{"compound": "individual Mn adatom on Ta(110) at +1.5% (tensile) in-plane biaxial strain", "method": "RPBE", "remark": "the same calculation in r2SCAN+rVV10 missed its lab check on metal adatoms", "energy change on adsorbing an isolated atom on the surface (negative if bound) [eV]": -3.022}